DFT results

r2SCAN+SOC run on KAu(N3)4 (C2/c) finished: valence-band spin splitting = 0.00 meV, k-linear spin-splitting coefficient of the valence band = 0.00 eV Å, energy separation of the spin-split conduction bands = 0.00 meV, spin-splitting coefficient α for conduction electrons = 0.00 eV Å
r2SCAN+rVV10 run on rock-salt LaTe (Fm-3m, No. 225) finished: mean atoms-in-molecules (AIM) basin volume for La = 24.8 Å³, mean atoms-in-molecules (AIM) basin volume for Te = 42.6 Å³
r2SCAN meta-GGA run on AlGaZn (I4mm, No. 107) finished: real permittivity ε′ at 633 nm = -49, imaginary dielectric function ε2(633 nm) = 35
r2SCAN meta-GGA run on Ir6MoTi (P4/mmm, No. 123) finished: N(EF) with SOC = 0.34 per eV per atom
r2SCAN meta-GGA run on Zn2Sc3La (P4/mmm, No. 123) finished: incompressibility = 57 GPa
r2SCAN meta-GGA run on Pd2ScSi2 (Cmc2_1, No. 36) finished: CIELAB lightness L* = 75, color coordinate a* = 1, CIELAB b* (+ yellow, − blue) = 6, colour coordinate C* (CIELAB) = 6
r2SCAN+rVV10 shifted to the HSE06 gap run on MoSeS (P-3m1, No. 164) finished: refractive index in the long-wavelength limit = 3.54, optical permittivity ε_opt = 12.5, refractive index at a wavelength of 589 nm = 4.59, optical birefringence (λ → ∞) = 0.775, birefringence at a wavelength of 589 nm = 1.815, photon energy hν at the 1 per micron onset of direct absorption = 1.96 eV
r2SCAN meta-GGA run on NH4AgCl3 (P-4m2) finished: H quadrupolar coupling constant CQ (absolute value) = 0.210 MHz, highest ν_NQR(H) = 0.158 MHz
r2SCAN meta-GGA run on Ba2Pd3 (Cmce) finished: average net Bader charge per Ba atom = 1.18 e, average net Bader charge per Pd atom = -0.78 e
r2SCAN+SOC run on HfRb2F6 (P-3m1, No. 164) finished: valence-band spin splitting = 0.00 meV, k-linear spin-splitting coefficient of the valence band = 0.00 eV Å, energy separation of the spin-split conduction bands = 0.00 meV, spin-splitting coefficient α for conduction electrons = 0.00 eV Å
r2SCAN meta-GGA run on SnPt5P (P4/mmm, No. 123) finished: imaginary part of the dielectric constant due to interband transitions at 3 eV = 19, imaginary part of the dielectric constant due to interband transitions at 5 eV = 7.6
r2SCAN meta-GGA run on Zn9Mg2Y (R-3m, No. 166) finished: real permittivity ε′ at 633 nm = -6.7, imaginary dielectric function ε2(633 nm) = 33